First-principles data

| compound | symmetry | theory | magnetic moment [μB/atom] |
|---|---|---|---|
| orthorhombic AuGeTe | Pca2_1 | r²SCAN | 0.00 |
| orthorhombic Al8In8Zn7MgO32 | Fmm2 | r2SCANh | 0.00 |
| hexagonal perovskite MgBa3Sb2O9 | - | HSE06 | 0.00 |
| orthorhombic intermetallic LaCu3Al2 | Cmmm | r²SCAN | 0.00 |
| rhombohedral barium cerium manganese oxide (Ba4CeMn3O12) | R-3m | r²SCAN | 0.00 |
| CaPtZn2 | Pnma | r²SCAN | 0.00 |
| Rh5Pb3 | Pbam | r²SCAN | 0.00 |
| YAs15O24 | Pm | r²SCAN | 0.00 |